Computed values

| Crystal | Case | Theory | Remark | Result |
|---|---|---|---|---|
| Ru(acac)2 adsorbed on Ru(0001) precovered with 15.7 Si per nm² | 1.59 nm² cell, acac: acetylacetonate | rev-vdW-DF2 | this method missed its lab check on clean surfaces; the search may have missed a lower arrangement of the layer | ΔE$_{form}$ (ref. Ru(s), CH$_4$(g), H$_2$O(g), H$_2$(g)) 8.42 eV |
| CCHCHCHCO adsorbed on Rh(111) | - | rev-vdW-DF2 | this method missed its lab check | ΔE$_{form}$ with CH$_4$, H$_2$O and H$_2$ gases as the energy reference 5.01 eV |
| SiH3 adsorbed on Ir(111) precovered with 7.8 Si per nm² | 1.03 nm² cell | rev-vdW-DF2 | this method missed its lab check on clean surfaces | formation energy w.r.t. SiH$_4$(g) + H$_2$(g) -0.76 eV |
| Ni(CH3CH(CH3)NCHCNCH(CH3)CH3)(iPr-dad) adsorbed on Si-terminated NiSi2(111) | iPr-dad: 1,4-diisopropyl-1,4-diazabutadiene | optB88-vdW//rev-vdW-DF2 | the same calculation in rev-vdW-DF2 missed its lab check | ΔE$_{form}$ (ref. Ni(s), CH$_4$(g), NH$_3$(g), H$_2$(g)) 12.13 eV |
| adsorbed IrCl2 on Al/Ir-terminated IrAl(110) | - | r2SCAN+rVV10//rev-vdW-DF2 | the same calculation in rev-vdW-DF2 missed its lab check | ΔE$_f$ (vs. Ir(s), HCl(g), H$_2$(g)) -1.11 eV |
| molecular N$_2$ trapped interstitially in an amorphous In/Ga/Zn oxide, In:Ga:Zn = 5:1:6 | at a site beside a void where it rests at charge 0 as an N2 molecule, with N bonded to no metal, and N bonded to Zn at 2.32 Å, Fermi level at the conduction band minimum, against N2 gas | HSE06 (relaxed in HSE06) | a learned potential made the glass; not checked against measurements; without dispersion; one site in one model | energy of formation for charge state 0 1.59 eV |
| N(CH3)2 adsorbed on Si-terminated C49-TiSi2(021) (axes a < c < b) | - | RPBE//rev-vdW-DF2 | the same calculation in rev-vdW-DF2 missed its lab check | ΔE$_{form}$ with CH$_4$, NH$_3$ and H$_2$ gases as the energy reference 1.90 eV |
| O vacancy near the interface of Hf$_{0.5}$Zr$_{0.5}$O$_2$ on SiO$_2$ on Si(001) | 3.7 Å into the amorphous Hf0.5Zr0.5O2 from interface 3, the second interface of SiO2 with Hf0.5Zr0.5O2, at a site bonded to 2 Hf + 1 Zr, Fermi level at the VBM of Si, against O2 molecules | HISS | one site in one model; a lower structure may be missing; not checked against measurements | formation energy for a defect charge of +2 5.10 eV |
| a-In$_2$O$_3$ containing one excess H2O as molecular water or two hydroxyls | at a site beside a void where it rests at charge 0 as two hydroxyls, with O bonded to In at 2.14 Å, In at 2.20 Å, and O bonded to In at 2.15 Å, In at 2.22 Å, In at 2.23 Å, Fermi level at the conduction band minimum, against water vapour | HISS | a learned potential made the glass; not checked against measurements, and a related check on crystals missed; without dispersion; one site in one model | energy of formation for charge state 0 -1.40 eV |
| N on O's site in amorphous Ga-Zn oxide (Ga:Zn = 2:1) | at an O site originally bonded to Ga at 1.81 Å, Ga at 1.88 Å, Zn at 1.99 Å, Fermi level at the conduction band minimum, against ½N2 and ½O2 | hybrid DFT (HSE06) | a learned potential made the glass; not checked against measurements, and a related check on crystals missed; one site in one model | energy of formation for charge state +1 6.16 eV; energy of formation for charge state -1 3.52 eV |
| Al(N(CH3)3) adsorbed on Cu(111) | - | rev-vdW-DF2 | this method missed its lab check | ΔE$_{form}$ (ref. Al(s), CH$_4$(g), NH$_3$(g), H$_2$(g)) 1.63 eV |
| CHCHN* on Al/Ni-terminated NiAl(110) | - | rev-vdW-DF2 | this method missed its lab check | ΔE$_{form}$ with CH$_4$, NH$_3$ and H$_2$ gases as the energy reference 2.80 eV |